Simulation summary

a-Fe64Ta20Si16; r2SCAN meta-GGA (remark: a learned potential made the glass; some cells are partly ordered; this method failed its lab check); κL(300 K): 0.59 W/(m·K)
amorphous Ni80P20; r2SCAN meta-GGA (remark: a learned potential made the glass; this method failed its lab check); κL(300 K): 0.86 W/(m·K)